Sr6ScRu2O12 in C2/m / DFT-r2SCAN / heat of formation -2.68 eV atom⁻¹
tetragonal BiOBr in P4/nmm / r²SCAN+rVV10 / heat of formation -1.29 eV atom⁻¹; vs expt.: formation enthalpy = -297 kJ/mol, or -1.03 eV/atom